DFT results

RuCu8Al3 (P3m1), neutral Al vacancy (next to 13 Cu and 1 Ru), 48-atom cell; rev-vdW-DF2; density of states within about 0.4 eV of the Fermi level 0.354 states/eV per atom
Sc3CoCu2 (P4/mmm); HSE06; density of states within about 0.4 eV of the Fermi level 0.530 states/eV per atom; spin polarisation near the Fermi level 6.80 %; largest spin moment on one atom 1.621 μB
CSi5 (P-4m2, No. 115), germanium atom occupying a carbon lattice site, substituted fraction x = 1/8; HLE17; density of states within about 0.4 eV of the Fermi level 0.009 states/eV per atom
Ta5Ru6Ni (Immm), neutral Ni-on-Ru antisite (next to 1 Ni, 5 Ru and 7 Ta), 24-atom cell; SOGGA; density of states within about 0.4 eV of the Fermi level 0.670 states/eV per atom
As3GaLa2Pd4 (P-4m2, No. 115), neutral arsenic-on-palladium antisite defect (site 2 of 3), 30-site supercell; r2SCAN; density of states within about 0.4 eV of the Fermi level 0.412 states/eV per atom
BCo2SiZr (I4mm, No. 107), zinc atom occupying a cobalt lattice site, substituted fraction x = 1/10; SOGGA; density of states within about 0.4 eV of the Fermi level 0.574 states/eV per atom
Sr2Al7Si (P-4m2), neutral Sr interstitial, 40-atom cell; r²SCAN+D4; density of states within about 0.4 eV of the Fermi level 0.306 states/eV per atom
CdP2Zn2 (C2/m, No. 12); SOGGA; density of states within about 0.4 eV of the Fermi level 0.146 states/eV per atom
AgCaF6Rb2 (P4/mmm, No. 123); N12; density of states within about 0.4 eV of the Fermi level 0.229 states/eV per atom
AgIn5Y3 (P31m, No. 157), neutral indium-site vacancy (12-fold site), 27-site supercell; HSE06; density of states within about 0.4 eV of the Fermi level 0.350 states/eV per atom
SnGe3Si (Cm), neutral Ge vacancy (next to 3 Si and 1 Sn), 30-atom cell; HSE06; density of states within about 0.4 eV of the Fermi level 0.174 states/eV per atom
V2MoO6 (P42/mnm); PBEsol; density of states within about 0.4 eV of the Fermi level 0.599 states/eV per atom
NbRh2Ru4Ta (P4/mmm, No. 123), tungsten atom occupying a niobium lattice site, substituted fraction x = 1/4; LDA; density of states within about 0.4 eV of the Fermi level 0.926 states/eV per atom
AsSb3Te3 (C2/m, No. 12); rev-vdW-DF2; density of states within about 0.4 eV of the Fermi level 0.177 states/eV per atom
AgO6Sr2W (C2/m, No. 12), calcium atom occupying a strontium lattice site, substituted fraction x = 1/6; r²SCAN-L; density of states within about 0.4 eV of the Fermi level 0.233 states/eV per atom
Cr3Ni (Pm-3n, No. 223); r2SCAN; density of states within about 0.4 eV of the Fermi level 1.348 states/eV per atom